DFT results

- Hf₂TiS₄Se₂ (P3m1, #156): r2SCAN+D3(BJ) (remark: doubtful: the gap is so narrow that the bands may be inverted) electron effective mass 0.49 m₀